First-principles data

Within rev-vdW-DF2, GaRuY [P-6m2] is found to have a density of states within about 0.4 eV of the Fermi energy of 0.685 states/eV per atom.